First-principles data

Within PBEsol+D3(BJ), Mg₂Si₃O₈ (space group C2/m) (remark: doubtful: it includes the strain energy of another functional's geometry) is found to have a formation energy of -2.93 eV/atom.
Within DFT-HSE06, Pb₅SnSe₅S (space group Pm) is found to have a formation energy of -0.56 eV/atom.
Within PET-OMat-S (machine-learned potential), HfZr6Ti5Fe2Se4 (space group Cm) is found to have a formation energy of -0.60 eV/atom.
intermetallic Ti₃Ni₅ (space group P4/mmm) was studied in DFT-r2SCAN, where its formation energy equals -0.41 eV/atom.
Sb₂AsS₂ (space group C2/m) was studied in r2SCAN+rVV10 (remark: doubtful: it includes the strain energy of another functional's geometry), where its formation energy equals -0.26 eV/atom.
Sc₄CNO₂ (space group I4/mmm) was studied in MS1 (remark: doubtful: it includes the strain energy of another functional's geometry), where its formation energy equals -2.31 eV/atom.
yttrium aluminum carbide (YAlC) (space group Cmcm) was studied in r2SCAN+SOC (remark: doubtful: it includes the strain energy of another functional's geometry), where its formation energy equals -0.56 eV/atom.
intermetallic FeNi₅W₂ (space group I4/mmm) was studied in DFT-HSE06 (remark: doubtful: it includes the strain energy of another functional's geometry), where its formation energy equals 0.43 eV/atom.